{"formula": "monoclinic TiMo2C2", "sg": "C2/c, #15", "xc": "r2SCAN", "net moment [μB/atom]": 0.00}
{"formula": "La2Pd12As7", "sg": "P-3", "xc": "r2SCAN", "net moment [μB/atom]": 0.00}
{"formula": "orthorhombic SrTiO3", "sg": "Amm2, #38", "xc": "r2SCAN", "net moment [μB/atom]": 0.00}
{"formula": "ScSbTe", "sg": "Pnma", "xc": "r2SCAN+rVV10", "net moment [μB/atom]": 0.00}
{"formula": "orthorhombic Mn5Fe", "sg": "Cmmm, #65", "xc": "r2SCAN", "net moment [μB/atom]": 0.00}
{"formula": "orthorhombic Pt5ZnGa2", "sg": "Cmmm, #65", "xc": "r2SCAN", "net moment [μB/atom]": 0.00}
{"formula": "orthorhombic ZnGeAsP", "sg": "I212121, #24", "xc": "r2SCAN", "net moment [μB/atom]": 0.00}
{"formula": "tetragonal Zn2SiTe4", "sg": "I-4, #82", "xc": "HSE06", "net moment [μB/atom]": 0.00}